First-principles data

Calculations on Mn5Bi2Se2 (space group P-3m1) with r²SCAN+rVV10 (remark: the magnetic order is undecided) yield a magnetic moment per atom of 0.00 μB/atom.
Calculations on FeB (space group Cmcm) with PBE yield a crystallographic density D_x of 6.94 g cm⁻³, an energy of cohesion of 5.96 eV/atom and a density of states at the Fermi level of 0.78 per eV per atom. Experimentally, FeB (orthorhombic, Pnma) has a density of 6.73 g/cm³.
Calculations on ScTiSi (space group Pnma) with PBE yield an atomic volume of 18.1 Å3/atom.
Calculations on NdC4SeBr (space group Pm) with r²SCAN+rVV10 yield a bulk modulus K of 59 GPa.